Within TPSS, Mg4ZrN4 (space group P-43m) (biaxially strained by +1% in the (001) plane) is found to have an electron effective mass of 0.36 electron masses.
ordered Ge0.5Si0.5O2 (space group Pmn21) (applied [001]–[100] shear of +3%) was studied in PBE+D3, where its electron effective mass equals 0.36 electron masses.
Within r²SCAN+D3(BJ), HfPtSe4 (space group P2/m) is found to have an electron effective mass of 0.34 electron masses.
Within LDA, a sheet of PtZrTiS6 (on the lattice of HfZrTiS6) is found to have an electron effective mass of 1.20 electron masses.
La2PbS4 (space group I-42d) (-1.6% biaxial strain in the (110) plane) was studied in PBEsol, where its electron effective mass equals 0.47 electron masses.
Within PBE, AlB3P4 (space group P-43m) ([111] axis strained uniaxially by +3%) is found to have an electron effective mass of 0.38 electron masses.
Within PBE, BeSO4 (space group F-43m) is found to have an electron effective mass of 0.69 electron masses.
AlSc3O6 (space group Cm) was studied in LDA, where its electron effective mass equals 1.57 electron masses.
A sheet of Bi2SbAsSe3Te3 (+2% biaxial strain in its plane) was studied in PBEsol, where its electron effective mass equals 0.09 electron masses.
Within PBE, ordered Sn0.2Si0.8C (space group P3m1) is found to have an electron effective mass of 0.41 electron masses.
Within PBEsol, ordered Ge0.25Si0.75O2 (space group C2) (in the unit cell of SnSi3O8) (remark: doubtful) is found to have an electron effective mass of 0.63 electron masses.
Within PBE+D3(BJ), CuBiBr2I2 (space group P2/m) (at 4.5 GPa) is found to have an electron effective mass of 0.37 electron masses.